compound & symmetry & functional & remark & magnetic moment per atom [μB per atom] \\
\hline
Li2Rh3Al5 & I4/m & DFT (PBEsol) & - & 0.00 \\
LiBe2NOF6 & P3121 & r²SCAN+D3 & - & 0.00 \\
Na2PrIO6 & P21/c & DFT (r2SCAN) & 4f moments left out & 0.00 \\
BaLaSiN3 & Cmce & DFT (r2SCAN) & - & 0.00 \\
ordered In0.2Ga0.8N & I-4m2 & DFT (r2SCAN) & - & 0.00 \\
BeCo2O4 & Fd-3m & DFT (r2SCAN) & - & 0.00 \\
BaAg6Mg2Ge4O12 & C2/m & DFT (r2SCAN) & - & 0.00 \\
AuAlGeSe4 & I-4 & DFT (r2SCAN) & - & 0.00 \\
ZrNb2WO4(AsO4)4 & Pm & r²SCAN+rVV10 & - & 0.00 \\
strontium dodecaaluminate & P63mc & DFT (r2SCAN) & - & 0.00 \\
CaGe3Si4 & P-3m1 & DFT (r2SCAN) & - & 0.00 \\
Zr2CO & C2/c & DFT (r2SCAN) & - & 0.00 \\